Simulation summary

SiHI* dissociation into SiH* and I* on the Si-terminated C49-TiSi$_{2}$(021) surface (a < c < b) | harmonic transition-state theory on rev-vdW-DF2 (remark: this method missed its lab check on barriers) | log10 of the forward rate constant in s⁻¹ at 200 °C 11.6 | log10 of the forward rate constant in s⁻¹ at 300 °C 11.8 | log10 of the forward rate constant in s⁻¹ at 400 °C 12.0 | log10 of the reverse reaction rate per site in s⁻¹ at unit coverages and 300 °C 4.8
solid Sc(C5HMe4)2(BH4) (C5HMe4 has SMILES Cc1c(C)c(C)[cH-]c1C), molecular crystal, space group P21/c, 4 formula units per primitive cell | rev-vdW-DF2 | ⟨Sc–C⟩ 2.462 angstrom | ⟨Sc–B⟩ 2.539 angstrom | shortest intermolecular d(C···H) 2.54 angstrom | intermolecular d$_{min}$(H···H) 2.20 angstrom | shortest intermolecular d(B···H) 2.96 angstrom
hydroxylated h-La$_{2}$O$_{3}$(0001) slab carrying 10.0 OH groups per nm², band of the O-H stretch of OH bonded to three La (8 modes per cell), in-plane cell area of 1.2 nm² | DFT-PBEsol (remark: such values missed their lab check in r2SCAN+rVV10; one of several forms of this termination) | harmonic band position averaged over modes with intensities as weights 3520 1/cm
clean Mo(110) surface, surface Mo atom (bonded to 10 Mo, and to Cl and Mo of the adsorbate; 0.1 Å above the adsorbate-free surface's top heavy atom; one of 2 alike) beside the adsorbed product of the step MoCl3* → MoCl2* + Cl* (earlier: MoCl5 dissociates at its bond to Cl, then the fragment gives Cl to the face), adsorption density 0.89 nm⁻² | r2SCAN ΔSCF on r2SCAN+rVV10 geometries (remark: its lab check passed, but had no case like this; the product may have lower forms) | molybdenum 3d5/2 electron binding energy below the Fermi level after calibration against a single experimental peak 227.91 eV | molybdenum 3d5/2 core-electron binding energy shift (ΔCEBE) from the same level in the substrate 0.02 eV | Mo 3d5/2 XPS shift due to initial-state effects, measured from the substrate's own peak 0.13 eV | relaxation contribution to the Mo 3d5/2 chemical shift with respect to the substrate peak -0.11 eV
decomposition of surface-bound RuO$_{4}$ to surface-bound RuO$_{3}$ and oxygen adatom on Ru(10-11) | optB88-vdW//rev-vdW-DF2 (remark: the same calculation in rev-vdW-DF2 missed its lab check; it probably has a faster way to split) | transition-state energy relative to the adsorbed reactant 0.14 eV | transition-state energy relative to the gas-phase reactant -6.06 eV
protonolysis reaction MoF$_{6}$(g) + CH$_{3}$OH(g) → Mo(CH$_{3}$O)F$_{5}$(g) + HF(g) | ωB97M-V//ωB97X-D3(BJ) | Eckart transmission coefficient for the highest-energy transition state at 100 °C 1.1 | Eckart transmission coefficient for the highest-energy transition state at 200 °C 1.1 | Eckart transmission coefficient for the highest-energy transition state at 300 °C 1.1 | Eckart transmission coefficient for the highest-energy transition state at 400 °C 1
alpha-gallium oxide, point defect $\mathrm{Mo_{i}}$ | DD-RSH-CAM (remark: the guest may have taken a host atom's site; this charge state isn't settled) | nearest-neighbour Mo–O distance, charge state +6 1.74 angstrom | nearest-neighbour Mo–O distance, charge state +5 1.78 angstrom | nearest-neighbour Mo–O distance, charge state +4 1.89 angstrom | nearest-neighbour Mo–O distance, charge state +3 2.05 angstrom
initially bare Si0.5Ge0.5(100), with buckled dimers (p(2×2)), after adsorbing 4.9 HF per nm², surface area of 1.23 nm² per cell | rev-vdW-DF2//r2SCAN+rVV10 (remark: a rebuilt layer, which a real surface needn't reach; one random arrangement of the alloy; r2SCAN+rVV10 missed its lab check on level shifts) | shift of the vacuum level from the unmodified surface, relative to the potential deep in the slab 0.52 eV
gaseous NbF4(NiPr2) | PBE0-D3(BJ) | dipole moment of the molecule, μ 5.24 D | HOMO level -7.81 eV | computed frontier orbital energy gap 5.57 eV | ZPE correction to the electronic energy 536.7 kJ mol⁻¹ | standard molar entropy at 298 K 529 J/(mol K) | strongest IR band position (harmonic) 687 1/cm
isolated Kr atom on a suspended pristine bilayer of hexagonal SiO$_{2}$ | transition-state theory on r2SCAN+rVV10 (remark: not checked against measurements; rough, by a factor of ten or more; no tunnelling) | common logarithm of the passage rate in s⁻¹ through one opening from gas at 1 bar and 25 °C -24.9 | common logarithm of the kinetic prefactor in s⁻¹ for transmission through one opening from gas at 1 bar and 25 °C 5.3 | common logarithm of the passage rate in s⁻¹ through one opening from gas at 1 bar and 400 °C -7.9 | common logarithm of the kinetic prefactor in s⁻¹ for transmission through one opening from gas at 1 bar and 400 °C 5.5
gas-phase reaction SiI(CH3)3 → Si(CH2)(CH3)2 + HI | transition-state theory on r2SCAN-D4//ωB97M-V with Lindemann falloff (remark: the same calculation in ωB97M-V missed its lab check on main-group rates; the saddle lies below the separated products) | log10 k (s⁻¹) at 300 °C in 100 Pa N$_{2}$ -11.0
a-HfO$_{2}$ with a surface OH coverage of 6.7 per nm², reaction MoCl5 → MoCl4* + Cl* at a full inhibitor layer of butanethiol (bound by BuSH + OH* → C4H9S* + H2O; 3.3 per nm²), at a gas pressure of 10 Pa, in a 1.19 nm² simulation cell | transition-state theory on HSE06-D3(BJ)//r2SCAN+rVV10 (remark: not checked against measurements; from a constrained structure, not a true saddle; one patch of a glass that a learned potential made; with estimated vibrations) | log10 of the surface reaction rate constant relative to the adsorbed state, k in s⁻¹, T = 400 °C 3.2
wurtzite Al0.67Sc0.33N with Zn on 4.17% of the cation sites and Hf on 4.17% of the cation sites, stress-free, one quasi-random Al28Sc16Hf2Zn2N48 cell | r2SCAN+rVV10 | Al effective coordination number 4.0 | average length of bonds to Al 1.908 angstrom | Sc effective coordination number 4.0 | average length of bonds to Sc 2.078 angstrom | Hf effective coordination number 4.0 | average length of bonds to Hf 2.052 angstrom
amorphous SiO$_{2}$ surface at a coverage of 4.1 OH per nm², C atom (in C8H18MoN2; bonded to 3 H and C; one of 6 alike) of the adsorbed product of the step O-H* + O-Mo(NtBu)2(NMe2)* → (O)2Mo(NtBu)2* + HNMe2 (earlier: Mo(NtBu)2(NMe2)2 binds at O-H and loses NMe2 as HNMe2), adsorption density 0.69 nm⁻² | r2SCAN ΔSCF on r2SCAN+rVV10 geometries (remark: not checked against measurements; one small patch, and a learned potential made the glass; the surface is metastable, as it has a lower form; the product may have lower forms) | core-level C 1s binding-energy shift (relative to C bonded to 3 H and C in gaseous Mo(NtBu)2(NMe2)2) 0.11 eV | initial-state part of the C 1s shift (relative to C bonded to 3 H and C in gaseous Mo(NtBu)2(NMe2)2) 0.61 eV | final-state (screening) part of the C 1s shift (relative to C bonded to 3 H and C in gaseous Mo(NtBu)2(NMe2)2) -0.50 eV
C$_{2}$H$_{2}$ adsorbed on Ir(111) with an C precoverage of 3.9 nm⁻², in-plane cell area 1.03 nm² | optB88-vdW//rev-vdW-DF2 (remark: the same calculation in rev-vdW-DF2 missed its lab check on clean surfaces; the search may have missed a lower arrangement of the layer) | surface binding energy of the adsorbate, E$_{b}$ (negative if bound) -2.38 eV | adsorption energy difference from the bare surface (positive if weaker) 0.51 eV
non-crystalline In–Ga–Zn oxide with [In]:[Ga]:[Zn] = 2:2:1, O atom (bonded to 2 Ga and 1 Zn at 1.85 to 2.02 Å), defect-free, melt-quenched sample 4 | r2SCAN with semicore states (remark: such values missed their lab check; a learned potential made the glass) | ¹⁷O C_Q 4.08 MHz
reaction Co(tmeda)* → Co* + tmeda* on Co(0001), tmeda: tetramethylethylenediamine | harmonic transition-state theory on RPBE//rev-vdW-DF2 | log10 of the forward rate constant in s⁻¹ at 200 °C -3.7 | log10 of the forward rate constant in s⁻¹ at 300 °C -0.8 | log10 of the forward rate constant in s⁻¹ at 400 °C 1.2 | log10 of the reverse reaction rate per site in s⁻¹ at unit coverages and 300 °C 12.0
amorphous Si$_{3}$N$_{4}$, surface groups: 4.3 NH$_{2}$/nm² + 4.3 NH/nm², reaction Ru(C6H6)(chd) → Ru(C6H6)* + chd (Ru(C6H6)(chd) = (benzene)(1,3-cyclohexadiene)ruthenium) at a full inhibitor layer of acetic acid (bound by AcOH + NH2* → C2H3O2* + NH3; 4.3 per nm²), less one molecule per cell,, at a gas pressure of 10 Pa, in a 1.16 nm² simulation cell | transition-state theory on optB88-vdW//r2SCAN+rVV10 (remark: not checked against measurements; from a constrained structure, not a true saddle; its edge-sharing tetrahedra may be unusually reactive; one patch of a glass that a learned potential made; the constraint may raise the top; the slab has a lower form; with estimated vibrations) | log10 of the surface reaction rate constant relative to the adsorbed state, k in s⁻¹, T = 250 °C -18.4
single gas-phase pair of neutral C and Ca atoms, ΔE = E$_{pair}$ − ΣE_atom, lowest electronic state identified | scalar-relativistic ωB97M-V (remark: not checked against measurements) | energy relative to the separated atoms at R = 1.4 Å 3.116 eV | energy relative to the separated atoms at R = 1.5 Å 1.720 eV | energy relative to the separated atoms at R = 1.6 Å 0.779 eV | energy relative to the separated atoms at R = 1.8 Å -0.466 eV | energy relative to the separated atoms at R = 2 Å -1.610 eV
a-SiC:H with 42 at.% H (modeled as Si$_{40}$C$_{44}$H$_{60}$), reaction Si-Si + H2O → Si-OH + H-Si of one molecule with one Si-Si bond, 3 typical bonds, averaged | rev-vdW-DF2 on r2SCAN+rVV10 geometries (remark: the same calculation in r2SCAN+rVV10 missed its lab check on reaction energies; the glass is a bond-switching model; many such bonds gave no path) | ΔE$_{rxn}$ (vs. free molecule + empty glass, negative = favourable) 0.26 eV
InGaZnO4 [P2/m], Ga on Zn's site next to Zn on Ga's site, with its cations ordered, in its lowest form at each charge | DFT-HSE06 (remark: its two charges lie on unlike sites or axes; not checked against measurements) | trap level E$_{t}$ − E$_{v}$ (1+/0) 0.24 eV | dε(+1/0)/dP, referenced to the VBM -24 meV/GPa | rate of change with pressure of E$_{C}$ − E$_{T}$ for the (+1/0) level 47 meV/GPa
gaseous WCl3, name: tungsten trichloride | ωB97X-D3(BJ) | centre-to-ligand W–Cl distance 2.249 angstrom | Cl-W-Cl bond angle 120 deg
the reaction Ta(NH2)Cl5* → TaCl5* + NH2* on N-terminated ε-TaN(10-11) | RPBE//rev-vdW-DF2 (remark: this method puts whole depositions too far uphill) | Δ$_{r}$E for separately adsorbed species -2.07 eV
bare Cu(111), C atom (bonded to 3 H and Al, and to Cu of the surface) of intact adsorbed AlMe3, coverage 1.14 per nm² | PBEsol ΔSCF on r2SCAN+rVV10 geometries (remark: not checked against measurements) | shift in C 1s binding energy from that of C bonded to 3 H and Al in gaseous trimethylaluminum (TMA), after adding the surface's pre-adsorption work function -1.11 eV